Relaxed structures from a DFT study of an O vacancy near the interface of amorphous HfO2 on amorphous Al2O3

They can include metastable forms and reference structures, such as a clean host or a free molecule. Learned potentials proposed many of the starting structures, and made any amorphous part.

A periodic cell (Al52Hf40O157, charge +1, net moment 1 μB), relaxed in r2SCAN:
249
Lattice="11 0 0 0 11 0 0 0 23.3476" pbc="T T T"
O 6.65 2.646 0.028
Al 7.821 5.75 0.023
O 0.787 4.522 0.149
Al 3.324 7.181 0.056
Hf 0.081 6.553 0.291
Hf 4.705 2.249 0.448
Hf 1.216 9.53 0.353
O 2.439 0.187 0.542
O 9.718 3.042 0.513
O 3.758 5.474 0.554
O 7.094 7.233 0.713
Hf 8.224 1.79 0.838
Hf 4.518 9.979 1.04
Hf 8.059 8.926 1.086
O 1.756 7.63 1.187
O 10.025 8.195 1.155
O 4.434 7.841 1.357
O 8.63 10.933 1.491
O 7.56 4.962 1.629
O 1.012 1.947 1.683
Hf 5.425 5.795 1.809
O 6.326 9.822 1.827
O 5.093 3.73 1.943
O 4.442 1.106 2.031
O 10.24 5.637 2.023
Hf 0.091 3.766 2.166
O 0.829 9.905 2.331
O 7.122 1.744 2.649
O 3.396 9.913 2.705
Hf 2.349 0.724 2.768
O 1.675 4.404 3.041
Hf 2.908 7.955 3.114
Hf 10.65 8.367 3.146
O 8.436 9.01 3.176
O 3.924 6.248 3.322
Hf 8.46 5.25 3.387
Hf 7.384 10.863 3.397
O 9.569 3.462 3.546
O 6.593 6.426 3.505
Hf 5.31 2.609 3.653
O 1.157 7.203 3.711
O 3.481 1.829 4.126
O 9.441 6.964 4.18
O 7.087 3.934 4.346
O 1.26 0.845 4.442
O 8.971 0.513 4.499
O 4.527 4.201 4.601
Hf 2.641 5.101 4.596
Hf 7.471 7.905 4.738
O 6.347 9.712 4.741
Hf 8.396 2.47 5.033
O 3.228 8.412 5.023
O 10.78 9.147 4.995
O 6.45 1.514 5.14
Hf 10.772 0.096 5.49
O 1.878 3.488 5.548
Hf 5.756 5.516 5.612
O 7.786 5.996 5.698
O 5.762 7.532 5.885
Hf 4.65 9.251 6.039
O 4.157 0.219 6.063
Hf 2.626 1.613 6.082
O 10.113 5.097 6.103
O 1.417 6.047 6.053
Hf 10.599 7.179 6.068
O 10.29 2.059 6.168
O 8.571 8.591 6.223
O 3.881 5.666 6.629
O 1.419 0.013 6.833
O 4.3 2.775 6.91
O 8.133 3.171 6.876
Hf 0.668 4.142 7.02
Hf 5.637 1.222 7.162
O 0.957 8.193 7.327
O 9.902 10.613 7.415
O 7.722 0.826 7.493
O 6.339 4.995 7.505
Hf 8.462 5.104 7.462
Hf 7.919 9.834 7.566
Hf 2.608 6.928 7.678
O 5.876 10.112 7.679
O 1.603 2.436 7.822
O 9.623 6.923 7.833
O 3.716 8.683 7.872
Hf 9.424 1.794 8.056
O 10.076 3.81 8.395
O 1.474 5.368 8.439
Hf 0.653 9.923 8.351
Hf 4.789 4.101 8.451
O 3.857 0.806 8.66
O 5.945 2.428 8.826
O 4.069 5.93 9.294
O 10.996 0.828 9.357
O 8.367 9.23 9.356
Hf 4.269 9.955 9.434
O 8.386 5.486 9.518
Hf 2.184 1.674 9.602
O 3.192 3.526 9.672
Hf 9.427 7.336 9.836
O 2.116 10.342 9.75
O 10.982 8.686 9.908
O 8.856 2.188 9.971
O 2.238 7.329 9.991
O 5.754 8.482 10.028
Hf 2.171 5.232 10.319
O 5.861 10.991 10.38
O 0.794 3.738 10.508
Hf 9.589 4.052 10.48
O 5.59 4.034 10.71
Hf 5.527 1.961 10.767
Hf 4.482 7.168 10.868
O 10.544 6.044 10.975
Hf 7.224 9.617 11.043
O 3.677 1.489 11.229
Hf 10.166 0.849 11.263
Hf 1.5 8.913 11.346
O 3.623 8.991 11.297
O 8.373 7.882 11.476
O 1.255 1.422 11.593
O 8.233 0.27 11.732
Al 6.518 4.806 11.917
O 8.232 4.434 11.992
O 6.122 6.534 11.998
O 10.152 2.706 12.108
O 3.206 5.981 12.067
O 10.939 10.119 12.089
Al 0.866 3.149 12.184
O 6.415 2.041 12.619
Al 2.712 1.18 12.707
Al 10.723 6.273 12.737
O 1.082 7.471 12.838
Al 7.471 7.351 12.939
O 0.657 4.773 13.012
O 6.833 9.114 13.004
O 2.08 10.428 13.227
Al 8.063 1.309 13.273
O 2.248 2.911 13.33
O 9.036 6.315 13.519
O 4.218 0.597 13.612
Al 2.651 6.67 13.649
O 9.761 0.728 13.659
O 6.496 4.57 13.715
Al 0.275 10.671 13.849
Al 8.299 4.522 13.885
Al 5.59 1.519 14.107
O 3.489 8.183 14.189
O 8.546 2.796 14.251
Al 3.526 10.015 14.27
O 6.969 0.462 14.512
Al 1.468 4.093 14.585
O 4.258 5.875 14.603
O 6.742 7.316 14.71
Al 6.795 9.688 14.685
O 0.837 1.228 14.825
Al 10.168 2.11 14.827
Al 5.271 4.531 14.908
O 1.745 5.869 15.032
Al 4.928 7.5 15.146
O 10.776 3.808 15.227
O 10.724 9.703 15.213
O 5.141 2.778 15.344
O 5.132 9.511 15.371
O 8.312 5.188 15.711
Al 8.195 7.241 15.845
O 8.12 9.186 15.764
O 3.065 10.907 15.762
Al 2.133 1.418 16.004
O 2.314 3.273 15.96
O 9.956 7.083 16.114
O 9.662 1.309 16.314
Al 10.066 5.014 16.356
Al 9.173 10.548 16.423
Al 10.899 8.539 16.492
Al 1.729 6.25 16.744
O 4.895 7.157 16.896
Al 4.278 10.34 16.974
O 1.497 7.962 17.132
Al 5.364 2.542 17.157
O 7.036 3.029 17.36
Al 7.65 4.781 17.414
O 7.896 0.294 17.528
O 5.199 0.843 17.534
Al 8.58 2.037 17.495
O 0.344 5.485 17.458
O 7.506 6.799 17.491
O 2.54 1.637 17.703
O 9.318 3.939 17.664
O 2.91 5.403 17.682
O 10.23 9.774 17.659
Al 2.525 3.489 17.752
Al 4.626 5.618 17.877
O 5.527 9.483 18.002
O 4.366 3.579 18.242
Al 6.087 7.835 18.177
O 2.917 10.097 18.159
Al 6.493 10.885 18.427
Al 2.115 8.661 18.675
O 1.2 3.647 18.963
Al 2.719 0.564 19.218
O 9.075 1.996 19.187
O 7.789 5.051 19.203
Al 0.217 5.159 19.218
O 5.386 6.521 19.234
Al 10.701 10.454 19.234
O 7.442 8.495 19.357
O 0.889 0.713 19.543
Al 8.148 6.783 19.461
O 9.874 6.79 19.611
Al 8.847 3.719 19.68
O 0.69 9.047 19.653
O 3.133 7.975 19.915
O 1.252 6.368 19.962
O 6.666 0.51 20.084
O 2.871 2.102 20.166
Al 1.105 2.381 20.204
Al 4.111 3.325 20.398
O 9.425 10.698 20.397
O 10.316 4.236 20.53
O 5.551 4.342 20.472
Al 0.109 7.632 20.52
O 3.774 10.692 20.517
Al 8.269 1.222 20.591
Al 2.804 6.374 20.824
O 7.971 3.013 21.059
O 3.048 4.591 21.113
Al 5.761 6.003 21.065
Al 7.23 8.662 21.138
Al 4 8.94 21.147
O 7.342 6.885 21.166
Al 5.271 0.338 21.286
O 5.077 2.214 21.486
O 5.69 9.4 21.456
O 4.369 6.983 21.734
Al 6.451 3.467 21.768
O 0.542 2.446 21.895
O 0.115 8.156 22.205
Al 9.555 10.538 22.153
O 8.462 0.898 22.349
Al 10.396 3.872 22.382
O 1.964 6.38 22.432
O 8.373 9.221 22.398
O 6.371 5.079 22.617
O 9.483 5.539 22.731
O 3.148 8.984 22.783
Al 2.543 4.585 22.906
O 0.093 10.963 22.868
O 5.164 0.337 23.056
O 2.851 2.818 23.227
Al 1.374 1.58 23.294

A periodic cell (Al52Hf40O157, charge +1, net moment 1 μB), relaxed in r2SCAN:
249
Lattice="11 0 0 0 11 0 0 0 23.3476" pbc="T T T"
O 6.664 2.821 -0.001
O 0.743 4.562 0.143
Al 7.793 5.733 0.06
Al 3.307 7.257 0.057
Hf 0.006 6.611 0.264
Hf 1.162 9.541 0.347
O 2.291 0.265 0.429
Hf 4.794 2.274 0.48
O 9.704 3.045 0.459
O 3.723 5.569 0.591
O 7.068 7.254 0.651
Hf 8.178 1.828 0.791
Hf 4.51 10.021 1.038
Hf 8.01 8.957 1.108
O 1.676 7.699 1.225
O 9.961 8.217 1.163
O 4.405 7.882 1.388
O 8.565 10.972 1.452
O 1.003 2.04 1.619
O 7.467 4.982 1.64
Hf 5.348 5.853 1.887
O 6.279 9.819 1.896
O 4.335 1.1 1.997
O 5.035 3.771 1.969
O 10.155 5.659 2.002
Hf 0.057 3.834 2.155
O 0.718 10.003 2.291
O 6.984 1.746 2.538
O 3.261 9.946 2.606
Hf 2.304 0.784 2.725
O 1.628 4.463 3.05
Hf 2.867 7.993 3.113
Hf 10.618 8.435 3.139
O 8.425 9.069 3.186
Hf 8.423 5.279 3.391
O 3.891 6.283 3.351
Hf 7.361 10.927 3.418
O 9.541 3.489 3.526
O 6.574 6.475 3.519
Hf 5.298 2.643 3.675
O 1.118 7.273 3.743
O 3.482 1.844 4.12
O 9.417 6.993 4.161
O 7.082 3.945 4.349
O 8.993 0.589 4.45
O 1.256 0.892 4.426
O 4.527 4.231 4.62
Hf 2.632 5.124 4.631
Hf 7.472 7.944 4.747
O 6.376 9.755 4.78
O 3.236 8.537 4.967
O 10.744 9.193 4.989
O 6.49 1.511 5.084
Hf 8.418 2.515 5.065
Hf 10.781 0.129 5.484
O 1.907 3.488 5.553
Hf 5.735 5.557 5.639
O 7.777 6.015 5.7
O 5.783 7.577 5.9
O 1.357 6.032 6.038
Hf 10.576 7.171 6.04
O 4.194 0.249 6.061
Hf 2.649 1.616 6.091
O 10.075 5.06 6.08
Hf 4.656 9.269 6.054
O 10.303 2.094 6.182
O 8.594 8.574 6.24
O 3.834 5.83 6.491
O 1.437 0.01 6.805
O 8.108 3.167 6.914
O 4.365 2.795 6.95
Hf 0.645 4.107 7.002
Hf 5.67 1.217 7.163
O 0.947 8.2 7.285
O 7.748 0.806 7.437
O 9.919 10.62 7.413
O 6.314 5.023 7.512
Hf 8.456 5.105 7.467
Hf 7.938 9.817 7.576
Hf 2.568 6.938 7.671
O 5.893 10.11 7.697
O 1.629 2.416 7.82
O 9.65 6.889 7.826
O 3.709 8.685 7.851
Hf 9.432 1.772 8.078
Hf 0.678 9.922 8.346
O 10.091 3.782 8.401
O 1.493 5.319 8.396
Hf 4.892 4.034 8.569
O 3.901 0.786 8.668
O 6.03 2.352 8.861
O 4.125 5.891 9.277
O 0.03 0.811 9.353
O 8.411 9.2 9.353
Hf 4.303 9.916 9.426
O 8.413 5.458 9.518
Hf 2.226 1.652 9.61
O 3.218 3.5 9.649
O 2.146 10.325 9.739
Hf 9.469 7.296 9.838
O 2.239 7.294 9.912
O 0.014 8.666 9.891
O 8.867 2.146 9.973
O 5.801 8.432 10.002
Hf 2.2 5.203 10.275
O 5.895 10.925 10.405
Hf 9.632 4.008 10.487
O 0.837 3.723 10.554
O 5.649 3.974 10.708
Hf 5.602 1.878 10.796
Hf 4.546 7.114 10.854
O 10.587 6.002 10.975
Hf 7.273 9.561 11.052
O 3.728 1.5 11.236
O 3.652 8.934 11.236
Hf 10.235 0.788 11.274
Hf 1.538 8.848 11.336
O 8.412 7.827 11.47
O 1.308 1.393 11.594
O 8.308 0.197 11.75
Al 6.571 4.736 11.943
O 8.297 4.404 11.987
O 3.205 5.92 11.982
O 6.169 6.465 11.982
O 10.192 2.65 12.084
O 0.004 10.062 12.094
Al 0.9 3.127 12.237
O 6.526 1.992 12.598
Al 2.762 1.146 12.715
Al 10.761 6.223 12.743
O 1.124 7.402 12.824
Al 7.512 7.281 12.944
O 6.847 9.03 12.984
O 0.653 4.724 13.121
O 2.131 10.399 13.23
Al 8.172 1.266 13.29
O 2.264 2.852 13.381
O 4.295 0.501 13.547
O 9.085 6.287 13.52
Al 2.712 6.551 13.613
O 9.865 0.679 13.676
O 6.594 4.485 13.722
Al 8.387 4.481 13.893
Al 0.361 10.611 13.873
Al 5.657 1.43 14.041
O 3.542 8.123 13.994
Al 3.592 9.944 14.242
O 8.674 2.757 14.25
O 4.369 5.77 14.384
O 7.044 0.399 14.481
Al 1.537 4.048 14.712
O 6.745 7.216 14.713
Al 6.832 9.632 14.654
O 0.9 1.152 14.904
Al 10.255 2.062 14.908
Al 5.356 4.461 14.931
Al 4.898 7.418 14.982
O 1.971 5.794 15.111
O 5.186 2.651 15.244
O 10.838 9.562 15.209
O 5.18 9.4 15.31
O 10.84 3.764 15.391
O 8.225 9.082 15.602
O 8.417 5.175 15.702
O 3.137 10.815 15.755
Al 8.184 7.215 15.867
Al 2.228 1.34 16.049
O 2.428 3.179 16.02
O 9.962 7.03 16.224
O 9.71 1.119 16.306
Al 9.341 10.324 16.32
Al 10.269 5.181 16.433
Al 0.08 8.381 16.507
O 4.271 7.148 16.638
O 7.285 2.713 16.939
Al 2.374 6.182 16.872
Al 5.569 2.198 16.974
Al 4.314 10.201 16.992
Al 7.681 4.466 17.155
O 1.647 7.866 17.18
O 5.434 0.53 17.413
O 0.731 5.482 17.387
Al 8.498 1.565 17.45
O 7.298 7.086 17.504
O 8.001 10.903 17.527
O 10.355 9.636 17.634
O 2.634 1.525 17.751
Al 2.703 3.356 17.828
Al 5.5 7.471 17.836
O 9.424 4.502 17.94
O 3.266 5.111 18.04
O 5.428 9.187 18.035
O 4.648 3.151 18.079
O 2.931 10.057 18.2
Al 6.668 10.384 18.545
Al 2.07 8.66 18.701
O 7.068 4.596 18.799
Al 5.086 4.727 18.751
O 1.153 3.489 18.889
O 8.962 2.078 19.037
Al 0.197 4.993 19.046
O 5.268 6.459 19.223
Al 7.991 7.356 19.179
Al 10.688 10.398 19.213
Al 2.733 0.518 19.254
O 0.881 0.645 19.52
Al 8.673 3.831 19.523
O 9.62 7.013 19.505
O 7.584 9.069 19.466
O 0.655 9.019 19.711
O 6.637 0.474 20.043
O 1.008 6.301 19.992
O 3.027 7.947 19.965
Al 1.016 2.303 20.167
O 2.783 2.06 20.253
O 9.452 10.851 20.371
Al 8.193 1.294 20.49
O 10.177 4.242 20.472
Al 10.917 7.611 20.476
O 5.112 4.375 20.553
O 3.76 10.682 20.559
Al 2.596 6.381 20.794
O 7.2 7.056 20.825
O 7.841 3.07 20.905
Al 5.678 6.135 21.037
Al 3.717 3.206 21.122
O 2.706 4.648 21.16
Al 7.182 8.787 21.167
Al 3.939 8.93 21.164
Al 5.291 0.318 21.285
O 5.126 2.173 21.522
O 5.618 9.405 21.535
Al 6.382 3.51 21.682
O 4.295 7.022 21.758
O 0.482 2.446 21.879
Al 9.433 10.615 22.108
O 10.995 8.166 22.186
O 8.359 0.992 22.283
Al 10.352 3.922 22.307
O 6.478 5.165 22.381
O 8.314 9.292 22.425
O 1.903 6.505 22.481
O 9.434 5.567 22.715
O 3.113 9.035 22.821
O 10.923 10.979 22.926
O 3.166 3.053 22.964
Al 2.47 4.733 22.969
O 5.253 0.359 23.091
Al 0.986 1.43 23.284

A periodic cell (Al52Hf40O157), relaxed in r2SCAN:
249
Lattice="11 0 0 0 11 0 0 0 23.3476" pbc="T T T"
Al 3.307 7.166 0.012
O 6.661 2.723 0.053
O 0.787 4.517 0.139
Al 7.857 5.74 0.076
Hf 0.081 6.547 0.232
Hf 1.198 9.495 0.347
Hf 4.706 2.32 0.475
O 9.722 3.071 0.519
O 3.765 5.461 0.516
O 2.444 0.164 0.551
O 7.185 7.259 0.704
Hf 8.225 1.84 0.872
Hf 4.534 9.977 0.955
O 10.105 8.26 1.135
Hf 8.111 8.963 1.095
O 1.774 7.585 1.154
O 4.449 7.83 1.296
O 8.644 10.986 1.529
O 7.548 4.95 1.646
O 1.022 1.941 1.687
Hf 5.394 5.82 1.825
O 6.341 9.844 1.777
O 4.424 1.184 2.045
O 5.087 3.78 1.977
O 10.245 5.679 2.018
Hf 0.093 3.78 2.144
O 0.939 9.813 2.374
O 7.097 1.765 2.674
O 3.491 9.933 2.651
Hf 2.365 0.708 2.761
O 1.678 4.396 3.023
Hf 2.918 7.997 3.051
Hf 10.696 8.267 3.136
O 8.437 9.008 3.17
O 3.926 6.281 3.305
Hf 8.438 5.238 3.403
Hf 7.369 10.87 3.379
O 9.549 3.456 3.516
O 6.584 6.441 3.498
Hf 5.279 2.625 3.678
O 1.223 7.13 3.687
O 3.471 1.815 4.151
O 9.422 6.945 4.182
O 1.239 0.851 4.424
O 7.074 3.949 4.359
O 8.938 0.517 4.507
O 4.482 4.217 4.614
Hf 2.584 5.178 4.588
Hf 7.44 7.917 4.723
O 6.342 9.732 4.737
O 3.192 8.521 4.944
O 10.772 9.125 4.945
Hf 8.368 2.473 5.035
O 6.414 1.54 5.167
Hf 10.752 0.075 5.456
O 1.885 3.511 5.542
Hf 5.679 5.547 5.628
O 7.725 6.027 5.729
O 5.744 7.575 5.872
O 1.271 6.037 6.029
Hf 4.606 9.258 6.029
O 4.147 0.241 6.085
Hf 2.6 1.62 6.078
O 10.004 5.046 6.081
Hf 10.474 7.159 6.078
O 10.262 2.068 6.157
O 8.575 8.569 6.21
O 3.775 5.871 6.447
O 1.395 10.999 6.801
O 8.061 3.137 6.892
O 4.299 2.798 7.005
Hf 0.592 4.091 6.969
Hf 5.611 1.219 7.192
O 0.862 8.197 7.287
O 9.868 10.603 7.376
O 7.682 0.793 7.505
O 6.234 4.99 7.505
Hf 8.383 5.07 7.464
Hf 2.478 6.932 7.635
Hf 7.888 9.808 7.553
O 5.845 10.081 7.695
O 1.569 2.398 7.806
O 9.562 6.871 7.843
O 3.657 8.661 7.831
Hf 9.384 1.771 8.06
O 1.506 5.251 8.35
Hf 0.617 9.928 8.326
O 10.029 3.786 8.389
Hf 4.825 4.026 8.613
O 3.853 0.747 8.667
O 5.959 2.368 8.928
O 10.958 0.795 9.332
O 4.078 5.902 9.309
O 8.337 9.21 9.339
Hf 4.263 9.866 9.412
O 8.324 5.452 9.515
Hf 2.203 1.641 9.579
O 3.131 3.509 9.668
O 2.095 10.299 9.726
O 2.015 7.259 9.824
Hf 9.38 7.296 9.837
O 8.772 2.166 9.937
O 10.894 8.719 9.878
O 5.791 8.405 10.023
Hf 2.106 5.232 10.27
O 5.811 10.912 10.446
O 0.708 3.779 10.533
Hf 9.513 4.006 10.479
Hf 5.579 1.887 10.861
O 5.55 3.981 10.856
Hf 4.619 7.03 10.89
O 10.509 6.047 10.965
Hf 7.228 9.586 11.054
O 3.686 1.519 11.217
Hf 1.472 8.798 11.242
O 3.587 8.818 11.158
Hf 10.211 0.743 11.256
O 1.257 1.425 11.527
O 8.344 7.842 11.473
O 8.266 0.225 11.75
O 10.074 2.61 12.048
O 8.207 4.406 12.032
O 3.163 5.977 11.978
O 6.144 6.405 12.11
O 0.01 10.069 12.115
Al 0.774 3.121 12.179
Al 6.447 4.621 12.217
Al 2.721 1.227 12.694
O 6.514 2.102 12.656
Al 10.738 6.26 12.727
O 1.104 7.432 12.781
Al 7.513 7.285 12.969
O 6.804 9.058 12.982
O 0.486 4.692 13.065
Al 8.179 1.337 13.269
O 2.116 2.862 13.345
O 2.112 10.575 13.302
O 9.093 6.318 13.515
O 4.293 0.668 13.564
Al 2.735 6.684 13.6
O 9.864 0.732 13.682
Al 8.48 4.546 13.879
Al 0.336 10.649 13.915
O 6.645 4.489 13.995
O 3.531 8.31 13.966
Al 5.677 1.533 14.148
O 8.617 2.788 14.308
Al 3.595 10.112 14.252
O 7.075 0.455 14.454
O 4.269 6.012 14.501
Al 1.401 4.074 14.621
Al 6.877 9.712 14.636
O 6.795 7.307 14.707
O 1.776 5.871 14.927
Al 4.979 7.669 14.876
Al 10.201 2.074 14.977
O 0.811 1.146 15.055
O 10.787 9.585 15.203
O 5.217 9.541 15.294
O 10.761 3.779 15.382
O 5.37 2.585 15.514
O 8.327 5.069 15.745
O 8.193 9.169 15.667
Al 6.733 4.072 15.774
O 3.197 10.923 15.793
O 2.354 3.208 15.912
Al 2.222 1.394 16.047
Al 8.127 7.258 15.961
Al 4.572 5.484 16.177
O 9.874 7.035 16.254
O 9.526 1.224 16.358
Al 9.2 10.439 16.436
Al 10.014 5.069 16.537
Al 10.924 8.451 16.515
Al 1.904 6.261 16.643
O 4.659 7.253 16.588
O 1.567 7.949 17.105
Al 4.318 10.3 17.072
Al 5.358 2.246 17.271
O 7.061 2.906 17.272
O 3.187 5.238 17.282
O 0.57 5.506 17.329
Al 8.35 1.716 17.546
O 7.882 0.013 17.608
O 7.371 7.216 17.572
O 2.796 1.676 17.711
Al 2.644 3.516 17.675
O 10.291 9.727 17.661
O 5.314 0.613 17.753
Al 5.685 7.602 17.943
O 9.722 4.325 18.112
O 5.388 9.276 18.113
O 2.859 10.119 18.168
O 4.573 3.391 18.472
Al 5.926 4.787 18.721
Al 2.088 8.666 18.671
Al 6.689 10.363 18.709
O 1.385 3.652 18.932
Al 0.185 5.012 19.024
O 8.938 2.075 19.119
Al 2.753 0.578 19.233
O 7.603 5.136 19.198
O 5.341 6.441 19.201
Al 10.729 10.47 19.226
Al 8.018 6.987 19.309
O 0.898 0.773 19.426
O 7.538 8.944 19.513
Al 8.833 3.868 19.574
O 9.716 6.952 19.59
O 0.693 9.058 19.683
O 1.16 6.312 19.883
O 3.108 7.955 19.897
O 6.706 0.472 20.188
Al 1.09 2.417 20.195
O 2.84 2.039 20.289
Al 4.073 3.274 20.4
O 9.514 10.87 20.414
O 10.387 4.154 20.543
O 5.549 4.401 20.473
Al 0.037 7.602 20.461
O 3.814 10.675 20.514
Al 8.267 1.318 20.596
Al 2.731 6.345 20.746
O 7.979 3.113 21.025
O 7.255 7.042 21.049
O 3.066 4.584 21.096
Al 5.757 6.112 21.126
Al 3.986 8.93 21.14
Al 7.232 8.789 21.225
Al 5.28 0.369 21.309
O 5.118 2.279 21.486
O 5.645 9.412 21.637
O 4.328 7.005 21.72
Al 6.487 3.511 21.793
O 0.553 2.402 21.912
O 0.116 8.115 22.172
Al 9.57 10.649 22.152
Al 10.406 3.844 22.349
O 8.479 1.003 22.373
O 1.95 6.353 22.385
O 8.416 9.327 22.436
O 6.409 5.149 22.588
O 9.477 5.534 22.715
O 3.099 8.979 22.761
Al 2.534 4.58 22.878
O 0.1 10.97 22.916
O 5.158 0.433 23.075
O 2.853 2.822 23.228
Al 1.39 1.559 23.298

A periodic cell (Al52Hf40O157, charge +2), relaxed in HSE06:
249
Lattice="11 0 0 0 11 0 0 0 23.3476" pbc="T T T"
Al 7.712 5.703 0.017
Al 3.477 7.223 0.013
O 0.734 4.555 0.141
Hf 10.937 6.581 0.267
O 2.267 0.228 0.41
Hf 1.131 9.525 0.353
Hf 4.812 2.236 0.512
O 9.717 2.982 0.492
O 3.802 5.553 0.591
O 6.888 7.187 0.628
Hf 8.165 1.765 0.773
O 9.731 8.036 1.146
Hf 7.89 8.897 1.108
Hf 4.446 10.03 1.09
O 8.485 10.901 1.385
O 1.293 7.742 1.466
O 4.306 7.883 1.457
O 0.987 1.995 1.604
O 7.466 4.982 1.634
Hf 5.393 5.807 1.915
O 6.203 9.781 1.945
O 4.286 1.009 1.968
O 5.059 3.715 2
O 10.177 5.594 2.018
Hf 0.023 3.765 2.134
O 0.537 10.075 2.205
O 6.944 1.709 2.483
O 3.116 9.895 2.632
Hf 2.298 0.792 2.717
O 1.662 4.35 2.968
Hf 10.673 8.345 2.995
O 8.439 9.064 3.14
Hf 2.869 7.943 3.22
O 3.874 6.229 3.333
Hf 8.466 5.276 3.386
Hf 7.388 10.913 3.409
O 9.553 3.471 3.531
O 6.599 6.471 3.528
Hf 5.372 2.651 3.747
O 1.145 7.193 3.932
O 3.512 1.887 4.084
O 9.48 7.001 4.091
O 9.068 0.547 4.377
O 1.345 0.829 4.445
O 7.11 3.917 4.351
Hf 2.631 4.976 4.513
O 4.574 4.289 4.627
Hf 7.603 7.963 4.735
O 6.448 9.729 4.759
O 10.827 9.126 4.889
O 6.597 1.461 5.033
Hf 8.498 2.453 5.058
O 3.378 8.373 5.061
Hf 10.837 0.045 5.44
O 1.942 3.442 5.59
Hf 5.897 5.576 5.559
O 7.95 5.972 5.552
Hf 10.882 7.173 5.927
O 5.923 7.553 5.923
O 4.299 0.23 6.008
Hf 2.725 1.561 6.075
O 10.387 1.983 6.105
O 10.362 5.1 6.072
O 1.659 5.978 6.081
Hf 4.796 9.286 6.067
O 8.652 8.598 6.243
O 4.494 2.731 6.763
O 1.509 10.973 6.794
O 8.349 3.195 6.868
O 4.204 5.652 6.894
Hf 5.754 1.181 7.243
Hf 0.876 4.152 7.16
O 6.601 4.948 7.348
Hf 8.685 5.176 7.331
O 1.121 8.2 7.261
O 7.867 0.819 7.37
O 10.036 10.588 7.403
Hf 2.8 6.994 7.584
Hf 8.058 9.831 7.593
O 6.03 10.108 7.673
O 1.778 2.408 7.847
O 9.88 6.931 7.771
O 3.81 8.813 7.836
Hf 9.588 1.753 7.997
Hf 5.012 4.106 8.185
Hf 0.799 9.922 8.348
O 10.195 3.808 8.468
O 1.942 5.218 8.478
O 4.028 0.806 8.587
O 6.137 2.499 8.807
O 0.113 0.816 9.346
O 8.381 5.642 9.326
O 8.533 9.22 9.389
Hf 4.332 10.046 9.5
O 3.803 3.245 9.613
O 3.155 6.976 9.556
Hf 2.287 1.679 9.696
O 2.191 10.432 9.729
Hf 9.549 7.29 9.805
O 8.915 2.006 9.868
O 0.301 8.484 9.942
O 5.039 5.374 10.048
O 5.812 8.614 10.057
Hf 9.145 3.995 10.349
Hf 2.894 4.971 10.309
O 5.951 0.099 10.424
O 1.539 3.551 10.576
Hf 5.529 2.095 10.785
O 7.25 3.782 10.939
O 10.338 5.776 10.962
Hf 4.597 7.324 10.953
Hf 7.341 9.652 11.066
Hf 10.209 0.967 11.232
O 3.684 1.288 11.241
O 3.527 9.032 11.281
O 8.493 7.861 11.484
Al 6.094 4.865 11.633
Hf 1.436 9.017 11.564
O 1.215 1.385 11.714
O 8.359 0.242 11.771
O 10.204 2.988 11.822
O 3.107 6.151 11.961
O 6.176 6.596 11.999
O 4.733 3.779 12.135
O 10.894 10.149 12.107
Al 0.957 3.211 12.184
O 6.459 1.812 12.612
Al 10.711 6.108 12.648
Al 2.727 1.145 12.751
O 0.953 7.424 12.809
Al 7.536 7.271 12.91
O 6.904 9.052 12.981
O 0.784 4.775 13.109
Al 8.084 1.286 13.277
O 2.011 10.391 13.305
O 9.013 6.038 13.386
O 2.217 2.818 13.457
O 6.667 4.662 13.479
O 4.181 0.47 13.649
O 9.892 0.947 13.553
Al 2.574 6.565 13.608
Al 5.022 4.187 13.863
Al 0.249 10.753 13.894
Al 5.614 1.318 14.06
O 3.448 8.095 14.056
O 8.589 2.854 14.181
Al 8.23 4.56 14.154
O 4.277 5.705 14.283
Al 3.497 9.917 14.325
O 7.058 0.36 14.526
Al 1.496 4.071 14.712
O 6.727 7.264 14.712
Al 6.76 9.589 14.668
Al 10.162 2.171 14.918
O 0.757 1.192 15.043
O 5.207 2.785 15.013
Al 4.843 7.286 14.951
O 1.903 5.836 15.15
O 10.632 9.676 15.17
O 5.093 9.424 15.301
O 10.763 3.869 15.352
O 8.334 5.252 15.826
O 8.09 9.111 15.753
O 2.97 10.778 15.809
Al 8.107 7.282 15.931
O 2.321 3.206 16.044
Al 2.148 1.349 16.092
O 9.423 1.234 16.228
O 9.906 7.107 16.166
Al 9.196 10.424 16.348
Al 10.256 5.259 16.427
Al 10.99 8.506 16.465
O 4.313 7.056 16.648
Al 5.456 2.472 16.781
Al 2.243 6.287 16.872
Al 4.318 10.351 16.954
O 5.29 0.8 17.062
O 7.156 3.043 17.127
O 1.587 7.995 17.141
Al 7.787 4.734 17.436
O 0.646 5.625 17.419
Al 8.286 1.687 17.46
O 7.225 6.89 17.494
O 10.305 9.765 17.603
O 7.907 10.983 17.614
O 2.58 1.585 17.785
Al 2.549 3.41 17.813
Al 5.51 7.544 17.824
O 4.545 3.47 17.858
O 9.524 4.476 17.954
O 5.465 9.29 17.96
O 2.981 5.257 18.174
O 2.977 10.114 18.26
Al 2.042 8.736 18.695
Al 6.815 10.183 18.686
Al 4.587 4.92 18.806
O 1.062 3.545 18.876
O 8.943 2.069 19.026
Al 0.129 5.083 19.067
O 7.501 5.021 19.168
O 5.268 6.498 19.216
Al 10.652 10.446 19.204
Al 2.685 0.579 19.288
Al 7.891 6.893 19.343
O 9.603 6.878 19.549
O 7.543 8.763 19.459
O 0.833 0.691 19.556
Al 8.777 3.791 19.633
O 0.58 9.026 19.663
O 2.945 7.981 19.998
O 6.628 0.373 20.054
O 0.953 6.308 20.112
O 2.732 2.149 20.234
Al 0.95 2.377 20.179
O 9.375 10.771 20.351
Al 8.176 1.239 20.473
O 10.247 4.152 20.548
O 5.04 4.355 20.462
Al 10.852 7.635 20.478
O 3.678 10.734 20.628
O 7.796 2.991 20.873
Al 2.518 6.434 20.897
O 7.164 6.952 21.034
Al 5.639 6.05 21.065
Al 3.667 3.215 21.185
O 2.696 4.699 21.24
Al 7.134 8.687 21.182
Al 3.868 8.979 21.163
Al 5.262 0.287 21.294
O 5.57 9.371 21.437
O 5.083 2.15 21.506
Al 6.353 3.431 21.654
O 4.274 6.994 21.723
O 0.495 2.417 21.919
Al 9.387 10.544 22.106
O 10.954 8.162 22.195
O 8.374 0.961 22.257
Al 10.371 3.877 22.368
O 6.373 5.043 22.395
O 8.236 9.25 22.424
O 1.931 6.566 22.644
O 9.373 5.49 22.734
O 3.112 8.986 22.861
O 10.898 10.923 22.88
O 3.203 3.072 23.005
Al 2.482 4.742 23.047
O 5.239 0.303 23.088
Al 0.942 1.365 23.286
O 6.665 2.744 23.314
